Relaxed structures from a DFT study of the reaction InCH3(g) → InCH3* (adsorption of a growth species) on clean InN(10-10)

They can include metastable forms and reference structures, such as a clean host or a free molecule. Learned potentials proposed many of the starting structures, and made any amorphous part.

A slab (CH19In49N48), relaxed in r2SCAN+rVV10 with the first 48 atoms held:
117
Lattice="14.1508 0 0 0 11.4112 0 0 0 25" pbc="T T F"
H 0 5.147 6
H 3.538 5.147 6
H 7.075 5.147 6
H 10.613 5.147 6
H 0 10.852 6
H 3.538 10.852 6
H 7.075 10.852 6
H 10.613 10.852 6
H 0 2.487 6.701
H 3.538 2.487 6.701
H 7.075 2.487 6.701
H 10.613 2.487 6.701
H 0 8.193 6.701
H 3.538 8.193 6.701
H 7.075 8.193 6.701
H 10.613 8.193 6.701
In 0 0 7.658
In 3.538 0 7.658
In 7.075 0 7.658
In 10.613 0 7.658
N 0 2.165 7.658
N 3.538 2.165 7.658
N 7.075 2.165 7.658
N 10.613 2.165 7.658
In 0 5.706 7.658
In 3.538 5.706 7.658
In 7.075 5.706 7.658
In 10.613 5.706 7.658
N 0 7.87 7.658
N 3.538 7.87 7.658
N 7.075 7.87 7.658
N 10.613 7.87 7.658
In 1.769 2.853 8.68
In 5.307 2.853 8.68
In 8.844 2.853 8.68
In 12.382 2.853 8.68
N 1.769 5.018 8.68
N 5.307 5.018 8.68
N 8.844 5.018 8.68
N 12.382 5.018 8.68
In 1.769 8.558 8.68
In 5.307 8.558 8.68
In 8.844 8.558 8.68
In 12.382 8.558 8.68
N 1.769 10.723 8.68
N 5.307 10.723 8.68
N 8.844 10.723 8.68
N 12.382 10.723 8.68
N 1.769 2.129 10.705
N 5.326 2.138 10.709
N 8.844 2.132 10.698
N 12.363 2.138 10.708
In 5.305 5.65 10.737
In 12.385 5.65 10.736
In 1.769 5.653 10.738
In 8.844 5.653 10.732
N 1.769 7.837 10.706
N 5.302 7.834 10.703
N 8.844 7.834 10.699
N 12.387 7.834 10.702
In 1.769 11.363 10.744
In 5.307 11.373 10.732
In 8.843 11.374 10.72
In 12.383 11.374 10.731
In 3.546 2.839 11.696
In 14.143 2.839 11.696
In 7.104 2.863 11.734
In 10.585 2.865 11.732
In 7.075 8.526 11.692
In 10.614 8.524 11.691
In 0 8.555 11.696
In 3.538 8.556 11.695
N 0.002 4.995 11.766
N 3.536 4.995 11.766
N 7.075 5.016 11.762
N 10.613 5.018 11.762
N 3.545 10.71 11.78
N 7.087 10.683 11.756
N 10.601 10.681 11.751
N 14.143 10.71 11.781
In 7.04 0.004 13.803
In 10.65 0.003 13.792
N 0.002 2.115 13.785
N 3.537 2.115 13.786
N 7.105 2.142 13.782
N 10.585 2.141 13.778
N 3.543 7.826 13.78
N 7.083 7.808 13.787
N 10.607 7.808 13.787
N 14.145 7.826 13.781
In 7.11 5.618 13.892
In 10.579 5.618 13.891
In 3.545 5.665 13.88
In 14.143 5.665 13.88
In 3.543 11.375 13.902
In 14.145 11.375 13.903
In 1.769 3.011 14.54
In 5.324 2.999 14.53
In 12.365 2.998 14.528
In 1.769 8.699 14.545
In 5.313 8.701 14.544
In 12.376 8.703 14.545
In 8.845 8.659 14.553
N 8.845 4.947 14.828
N 1.769 5.032 14.819
N 5.31 5.021 14.818
N 12.378 5.019 14.818
N 1.769 10.719 14.835
N 5.337 10.726 14.842
N 8.846 10.723 14.839
N 12.349 10.729 14.842
In 8.845 2.872 14.973
In 8.892 0.567 16.633
H 9.16 9.675 18.051
C 8.99 10.702 18.377
H 8.053 10.753 18.933
H 9.802 11.012 19.034

A slab (CH19In49N48), relaxed in r2SCAN+rVV10 with the first 48 atoms held:
117
Lattice="14.1508 0 0 0 11.4112 0 0 0 25" pbc="T T F"
H 0 5.147 6
H 3.538 5.147 6
H 7.075 5.147 6
H 10.613 5.147 6
H 0 10.852 6
H 3.538 10.852 6
H 7.075 10.852 6
H 10.613 10.852 6
H 0 2.487 6.701
H 3.538 2.487 6.701
H 7.075 2.487 6.701
H 10.613 2.487 6.701
H 0 8.193 6.701
H 3.538 8.193 6.701
H 7.075 8.193 6.701
H 10.613 8.193 6.701
In 0 0 7.658
In 3.538 0 7.658
In 7.075 0 7.658
In 10.613 0 7.658
N 0 2.165 7.658
N 3.538 2.165 7.658
N 7.075 2.165 7.658
N 10.613 2.165 7.658
In 0 5.706 7.658
In 3.538 5.706 7.658
In 7.075 5.706 7.658
In 10.613 5.706 7.658
N 0 7.87 7.658
N 3.538 7.87 7.658
N 7.075 7.87 7.658
N 10.613 7.87 7.658
In 1.769 2.853 8.68
In 5.307 2.853 8.68
In 8.844 2.853 8.68
In 12.382 2.853 8.68
N 1.769 5.018 8.68
N 5.307 5.018 8.68
N 8.844 5.018 8.68
N 12.382 5.018 8.68
In 1.769 8.558 8.68
In 5.307 8.558 8.68
In 8.844 8.558 8.68
In 12.382 8.558 8.68
N 1.769 10.723 8.68
N 5.307 10.723 8.68
N 8.844 10.723 8.68
N 12.382 10.723 8.68
N 1.751 2.128 10.69
N 5.329 2.125 10.686
N 8.823 2.146 10.724
N 12.387 2.142 10.717
In 1.737 5.665 10.709
In 5.341 5.666 10.71
N 1.76 7.838 10.702
N 5.316 7.84 10.704
N 8.843 7.829 10.706
N 12.386 7.829 10.708
In 1.756 11.365 10.73
In 5.32 11.363 10.731
In 8.841 11.372 10.739
In 12.381 11.367 10.738
In 8.838 5.645 10.754
In 12.393 5.647 10.758
N 3.536 4.963 11.635
In 0.014 2.849 11.722
In 3.547 2.804 11.663
In 10.606 2.847 11.705
In 10.613 8.547 11.699
In 14.149 8.546 11.713
In 3.537 8.577 11.663
In 7.082 8.554 11.71
N 3.537 10.713 11.736
In 7.044 2.845 11.754
N 0.024 5.007 11.833
N 7.06 5.003 11.817
N 10.617 5.002 11.786
N 7.079 10.711 11.782
N 10.612 10.705 11.766
N 14.147 10.702 11.775
In 3.545 5.69 13.62
N 3.555 2.099 13.688
N 3.527 7.83 13.737
N 0.027 2.14 13.819
N 10.606 2.125 13.796
N 0.017 7.805 13.808
N 7.076 7.809 13.795
N 10.615 7.821 13.791
In 3.545 11.372 13.845
N 7.005 2.15 13.856
In 7.038 5.653 13.939
In 10.617 5.665 13.906
In 0.001 11.384 13.885
In 7.064 11.391 13.898
In 10.612 11.376 13.881
In 0.061 5.651 13.967
In 1.78 8.727 14.545
In 5.299 8.696 14.537
In 8.841 8.715 14.547
In 12.389 8.705 14.547
In 1.84 2.894 14.63
In 8.821 2.989 14.566
In 12.382 2.997 14.56
In 5.217 2.875 14.813
N 5.185 5.033 14.828
N 8.832 5.015 14.84
N 12.407 5.02 14.848
N 1.779 10.747 14.817
N 5.294 10.714 14.818
N 8.841 10.737 14.823
N 12.383 10.728 14.818
N 1.929 4.987 14.884
In 3.639 4.719 16.513
H 2.657 7.01 17.542
H 4.44 7.019 17.697
C 3.533 6.43 17.845
H 3.441 6.17 18.897

A slab (CH19In49N48), relaxed in r2SCAN+rVV10 with the first 48 atoms held:
117
Lattice="14.1508 0 0 0 11.4112 0 0 0 25" pbc="T T F"
H 0 5.147 6
H 3.538 5.147 6
H 7.075 5.147 6
H 10.613 5.147 6
H 0 10.852 6
H 3.538 10.852 6
H 7.075 10.852 6
H 10.613 10.852 6
H 0 2.487 6.701
H 3.538 2.487 6.701
H 7.075 2.487 6.701
H 10.613 2.487 6.701
H 0 8.193 6.701
H 3.538 8.193 6.701
H 7.075 8.193 6.701
H 10.613 8.193 6.701
In 0 0 7.658
In 3.538 0 7.658
In 7.075 0 7.658
In 10.613 0 7.658
N 0 2.165 7.658
N 3.538 2.165 7.658
N 7.075 2.165 7.658
N 10.613 2.165 7.658
In 0 5.706 7.658
In 3.538 5.706 7.658
In 7.075 5.706 7.658
In 10.613 5.706 7.658
N 0 7.87 7.658
N 3.538 7.87 7.658
N 7.075 7.87 7.658
N 10.613 7.87 7.658
In 1.769 2.853 8.68
In 5.307 2.853 8.68
In 8.844 2.853 8.68
In 12.382 2.853 8.68
N 1.769 5.018 8.68
N 5.307 5.018 8.68
N 8.844 5.018 8.68
N 12.382 5.018 8.68
In 1.769 8.558 8.68
In 5.307 8.558 8.68
In 8.844 8.558 8.68
In 12.382 8.558 8.68
N 1.769 10.723 8.68
N 5.307 10.723 8.68
N 8.844 10.723 8.68
N 12.382 10.723 8.68
N 1.769 2.133 10.707
N 5.316 2.138 10.708
N 8.844 2.127 10.697
N 12.372 2.138 10.709
In 1.769 5.653 10.745
In 5.299 5.654 10.732
In 8.844 5.661 10.725
In 12.389 5.654 10.732
N 1.769 7.834 10.704
N 5.306 7.834 10.703
N 8.844 7.838 10.704
N 12.383 7.834 10.703
In 1.769 11.363 10.737
In 5.304 11.37 10.734
In 8.844 11.362 10.734
In 12.384 11.37 10.734
In 3.544 2.846 11.698
In 7.098 2.836 11.721
In 10.591 2.836 11.721
In 14.145 2.846 11.698
N 7.076 4.992 11.743
N 10.612 4.992 11.744
In 0 8.55 11.698
In 3.538 8.55 11.698
In 7.074 8.558 11.693
In 10.615 8.558 11.693
N 3.54 5.001 11.782
N 14.149 5 11.782
N -0.001 10.705 11.768
N 3.538 10.705 11.768
N 7.073 10.707 11.76
N 10.616 10.707 11.76
N 3.543 2.122 13.786
N 7.095 2.118 13.786
N 10.593 2.118 13.787
N 14.145 2.122 13.786
In 7.064 5.666 13.815
In 10.624 5.666 13.816
N -0.001 7.816 13.784
N 3.539 7.816 13.784
N 7.072 7.824 13.777
N 10.617 7.824 13.777
In 3.547 5.661 13.904
In 14.142 5.661 13.904
In 0 11.376 13.883
In 3.537 11.376 13.883
In 7.068 11.372 13.872
In 10.62 11.372 13.872
In 1.769 3 14.547
In 5.326 2.99 14.546
In 12.363 2.991 14.547
In 1.769 8.706 14.543
In 5.305 8.711 14.544
In 12.383 8.711 14.544
In 8.844 8.704 14.551
N 8.844 4.989 14.723
In 8.844 2.789 14.829
N 1.769 5.02 14.837
N 5.335 5.018 14.845
N 12.354 5.018 14.845
N 1.769 10.727 14.823
N 5.304 10.73 14.827
N 8.844 10.729 14.807
N 12.384 10.729 14.828
In 8.833 4.645 16.88
H 7.936 7.119 17.358
H 9.726 7.117 17.391
C 8.823 6.628 17.77
H 8.803 6.687 18.856
